Calculated properties

* Al2AsSb in P3m1, +2% uniaxial strain along [1-100]: GW (G0W0@PBE) calculated band gap 1.09 eV
* Mn2PBr in Cm, +1% [100] uniaxial strain: DFT-PBE calculated band gap 0.00 eV